Simulation summary

crystal & symmetry & case & experiment & theory & remark & result \\
\hline
Zr2Sn3Se10 & C2/m & sheet, 1 layer & - & rVV10 & - & cleavage energy 0.38 J m-2 \\
Hf₄Se₅Te₃ & Pm & two-dimensional structure, 1 layer & - & HSE06+D3(BJ) & - & calculated band gap 0.54 eV \\
KAuCl₄ (potassium chloroaurate) & P2₁/c & (001)-oriented surface, 12.0 Å film & - & HSE03 & - & calculated band gap 2.57 eV \\
Bi₃Mg₄Rb₄As & I4mm & - & - & SCAN+rVV10 & doubtful: it includes the strain energy of another functional's geometry & enthalpy of mixing ΔH_mix from the P4/nmm end members RbMgAs and RbMgBi 14.39 meV/atom \\
SnSSe & P6₃mc & two-dimensional structure, 1 layer & - & rev-vdW-DF2 & - & effective mass of electrons 0.35 m_e \\
AlGa₃P₂Sb₂ & P3m1 & (112̄0)-oriented surface, 4.1 Å film & - & hybrid DFT (HSE06) & doubtful: it includes the strain energy of another functional's geometry & γ_surf 0.40 J m-2 \\
MnCuSrGe₂ & I4̄m2 & - & - & DFT-PBEsol & - & bulk modulus K 75 GPa \\
AgPd₂Sb & Fm3̄m & (110)-oriented surface, 4.6 Å film & - & AM05 & - & electron work function 4.28 eV \\
ScTaO₄ (scandium orthotantalate) & Pmn2₁ & - & - & mTASK & - & effective mass of electrons 0.95 m_e \\
KRbNbBr2I4 & C2 & - & - & DFT-PBEsol & - & mean atomic volume 36.1 A^3/atom \\
Co₂YBGe & - & film with its surfaces parallel to the (100) planes, about 7 Å thick (on the ordered crystal's own axes), with Cu for the outermost Co & - & HSE12 & - & calculated band gap 0.00 eV \\
Ni₂Si (dinickel silicide) & Pmmn & (010)-oriented surface, 9.4 Å film & - & rev-vdW-DF2 & - & DOS within ~0.2 eV of E_F 0.640 states/eV per atom \\
HgCd₃Te₄ & P3m1 & - & Cd0.75Hg0.25Te (alloy, F-43m): optical gap = 1.03 eV (film, electrodeposited, annealed at 300 C, optical absorption) & hybrid DFT (HSE06) & - & calculated band gap 0.93 eV \\
Mn2CoAl & F-43m & Au substituting for Co, 1 in 8 & - & TM & doubtful: the moment doesn't fit the electron count, so bands are partly filled on this k-mesh & total spin magnetic moment of the cell 63.25 Bohr magnetons; maximum spin magnetic moment on a single atom 3.529 Bohr magnetons \\
L12 SnNi₃ & Pm3̄m & point defect Zr_Sn, 1 in 8 & - & hybrid DFT (HSE06) & doubtful: it includes the strain energy of another functional's geometry & substitution energy -1.09 eV \\
Ga₂NP & R3m & point defect In_Ga (next to 4 N), 1 in 16 & - & PBEsol+D3 & - & calculated energy gap between occupied and unoccupied states 0.000 eV \\
Al₃CuAg₃ & I4mm & (110)-oriented surface, 4.2 Å film & - & HISS & doubtful: it includes the strain energy of another functional's geometry & γ_surf 0.95 J m-2 \\
IrCo2Pt & R-3m & (11-20) surface, 5.3 Å film & - & DFT (r2SCAN) & - & total magnetic moment per atom 1.38 μB/atom \\
MgZn2S2Te & Imm2 & (100) surface, 10.0 Å film & - & MS0 & doubtful: it includes the strain energy of another functional's geometry & γ_surf 0.33 J m-2 \\
Ni3Ti-type Pd₃Ti & - & - & - & optB86b-vdW & - & DOS within ~0.4 eV of E_F 0.531 states/eV per atom \\
Bi₅Ba & Immm & - & - & DFT (r2SCAN) & - & E_form -0.32 eV/atom \\
Ga₄Ir₂Sc & R3̄m & (0001)-oriented surface, 13.8 Å film & - & DFT (r2SCAN) & - & γ_surf 1.45 J m-2 \\
NiCu₂V & I4̄m2 & - & - & DFT (r2SCAN) & doubtful: the cell and its end members may not have kept one structure & enthalpy of mixing ΔH_mix from the I4/mmm end members VNi₃ and VCu₃ 2.954 meV/atom \\
Sb6S4Te5 & Cm & - & - & r2SCAN+rVV10+SOC & doubtful: the gap is so narrow that the bands may be inverted & effective mass of electrons 0.18 m_e \\